Calculated properties

Ag$_{2}$Zn (I4/mmm, No. 139) was studied in r²SCAN, where its interband contribution to ε$_{2}$ at 3 eV equals 6.0 and its interband contribution to ε$_{2}$ at 5 eV equals 3.6. Within r²SCAN+rVV10, Ba7Br2Cl12 (P-6) is found to have an n-type DOS effective mass of 0.64 m0, a conduction-band effective DOS at 300 K of 1.3e+19 cm^-3, an energy separation to the next conduction band of 0.44 eV, a hole effective mass of 4.1 m0, an effective hole mass for density of states calculations of 6.0 m0 and an effective density of states in the valence band at 300 K of 3.7e+20 cm^-3.